(110) RhNaK2F6 surface (space group Fm-3m, no. 225), 8.9 Å slab
functional: r2SCAN
surface energy per unit area: 0.53 J/m2

Sc4Ag2ZnGa (space group R-3m), (11-20) surface, 7.1 Å film
functional: MACE-MPA-0 (machine-learned potential)
surface energy per unit area: 1.16 J/m2